DFT results

DFT-HSE06 gives silicon-site lead (Pb_Si) in low quartz (silicon dioxide) (lowest formation energy configuration for each q) (remark: a doubtful state; it may have changed its form; not checked against measurements) a strain-induced shift in formation energy under -2% in-plane biaxial strain on (001), q = -2, E_F = E_VBM of 303 meV.
DFT-HSE06 predicts that interstitial O next to interstitial O in alpha-Al2O3 (R-3c) (in its lowest form at each charge) (remark: the supercell may bias an open shell's anisotropy; a charge isn't stable at this strain; not checked against measurements) has a strain-induced shift in formation energy under -2% in-plane biaxial strain on (001), q = +1, E_F = E_VBM of 1193 meV.
DFT-HSE06 gives a lanthanum vacancy (V_La) in rhombohedral perovskite LAO (lowest formation energy configuration for each q) (remark: rough, as the host's stress is far from linear; it may have changed its form; not checked against measurements) a strain-induced shift in formation energy under -2% in-plane biaxial strain on (001), q = -3, E_F = E_VBM of -121 meV.
DFT-HSE06 gives As on N's site in wurtzite AlN (P63mc) (in its lowest form at each charge) (remark: the spin is unsure; it may have changed its form; not checked against measurements) a strain-induced shift in formation energy under -2% in-plane biaxial strain on (001), q = +2, E_F = E_VBM of 288 meV.
DFT-HSE06 gives Ag on Si's site in beta-Si3N4 (P63/m) (in its lowest form at each charge) (remark: it may have changed its form; not checked against measurements) a strain-induced shift in formation energy under -2% in-plane biaxial strain on (001), q = -3, E_F = E_VBM of 612 meV.
DFT-HSE06 predicts that a nitrogen–hydrogen defect pair (N_O–Hᵢ) in monoclinic gallium(III) oxide (lowest formation energy configuration for each q) (remark: the pair may not be bound; a charge isn't stable at this strain; not checked against measurements) has a strain-induced shift in formation energy under -2% in-plane biaxial strain on (001), q = +2, E_F = E_VBM of 499 meV.
DFT-HSE06 gives Mn on Hf's site in monoclinic HfO2 (P21/c) (in its lowest form at each charge) (remark: the supercell may bias an open shell's anisotropy; it may have changed its form; not checked against measurements) a strain-induced shift in formation energy under -2% in-plane biaxial strain on (001), q = -1, E_F = E_VBM of -76 meV.
DFT-HSE06 gives a boron–fluorine defect pair (B_C–Fᵢ) in 4H-silicon carbide (lowest formation energy configuration for each q) (remark: it may have changed its form; a charge isn't stable at this strain; not checked against measurements) a strain-induced shift in formation energy under -2% in-plane biaxial strain on (001), q = +2, E_F = E_VBM of 942 meV.